| Crystal | Case | Functional | Remark | Result |
|---|---|---|---|---|
| α-cristobalite SiO2(101) with 4.9 Q³ silanols/nm² | V atom (in C9H22O4V; bonded to 4 O, and to O of the surface) of the adsorbed product of the step O-H* + VO(OiPr)3 → O-V(OH)(OiPr)3*, coverage 0.61 per nm² | PBEsol ΔSCF on r2SCAN+rVV10 geometries | its lab check passed, but had no case like this; its calibration, in a metal, may not carry over; the product may have lower forms; less sure for a transition metal in a compound | V 2p3/2 BE (vs. E_vac of the adsorbate-free surface, one-point calibration to experiment) 522.67 eV |
| freestanding HfO2 membrane with (-111) faces and 6 cation layers, derived from the monoclinic P21/c polymorph | bare, doped with 2 N for O and 1 O vacancy per 44 Å² cell, dopants in the middle layers | r2SCAN+rVV10 | not checked against measurements | dopant-induced mean bond-vector change of cation layer 1 (counted from each surface and averaged over both faces) 0.04 Å; dopant-induced mean bond-vector change of cation layer 2 (counted from each surface and averaged over both faces) 0.07 Å; dopant-induced mean bond-vector change of cation layer 3 (counted from each surface and averaged over both faces) 0.23 Å |